{"formula": "gold(111) [Fm-3m]/barium triselenide (001) [P-421m] stack, coincidence cell 2", "xc": "r2SCAN+rVV10 with HSE06 band edges", "remark": "this method failed a lab check: a barrier's change between two metals on one substrate", "φBn [eV]": 0.629, "φBp [eV]": 1.23}
{"formula": "Co(0001) on TiO2(110) (brookite structure)", "xc": "r2SCAN+rVV10 with HSE06 band edges", "φBn [eV]": 0.441}
{"formula": "tungsten/cadmium selenide (0001) Schottky junction", "xc": "r2SCAN with HSE06 band edges", "remark": "this method failed a lab check: a barrier's change between two contacts on one III–V crystal; this method failed a lab check: a barrier's change between two nitrides or other such compounds on Si or Ge", "φBn [eV]": -0.602, "φBp [eV]": 2.02}
{"formula": "CuAl(001) [C2/m]/BST50(110) [I4mm] [perovskite (100)] stack", "xc": "r2SCAN+rVV10 with HSE06 band edges", "remark": "this method failed a lab check: a barrier's change between two metals on one substrate", "φBn [eV]": 0.145, "φBp [eV]": 3.16}